Calculated properties

Q: What does GGA-PBEsol give for Pb2HfTiO6 (space group I4mm) (-2% biaxial strain in the (100) plane)?
A: The me* is 0.40 m_0.

Task: estimate the WC result for Sc2GaAlN4 (space group Cm).
Answer: me* 0.40 m_0

Task: estimate the PW91 result for Y3In2Al3N8 (space group Cm).
Answer: me* 0.48 m_0

Q: What does revPBE+D3(BJ)+U give for LiAuO (space group I4/mmm)?
A: The me* is 0.55 m_0.

Q: What does LDA give for GeSi4C5 (space group I-4m2) (remark: doubtful)?
A: The me* is 0.29 m_0.

Task: estimate the GFN1-xTB (tight binding) result for GeSi11 (space group Cm) (+3.6% (001) biaxial strain) (remark: doubtful: the gap is so narrow that the bands may be inverted).
Answer: me* 0.39 m_0

Q: What does GGA-PBE give for Ba3HfTi2O9 (space group P4mm) (ε_[001] = -1%, uniaxial)?
A: The me* is 0.69 m_0.

Q: What does vdW-DF-cx give for MgZnO2 (space group P3m1) (-3% (10-10) biaxial strain)?
A: The me* is 0.31 m_0.

Measurements on SiO2 (amorphous) find an electron mass of 0.5 m_e (film, tunnelling effective mass, thermally grown thin oxide, Fowler-Nordheim tunnelling).
Q: What does GGA-PBEsol give for SiO2 (space group Cc)?
A: The me* is 0.56 m_0.

Q: What does GGA-PBEsol give for Mg4SnGeSi2O12 (space group P1) (+1% (100) biaxial strain)?
A: The me* is 0.47 m_0.

Task: estimate the revTPSS result for ScIn2GaN4 (space group Cm) (P = 7.5 GPa).
Answer: me* 0.13 m_0

Task: estimate the GGA-PBEsol result for Rb2AgYCl6 (space group Fm-3m) (using the Rb2AgSbCl6 cell parameters).
Answer: me* 0.37 m_0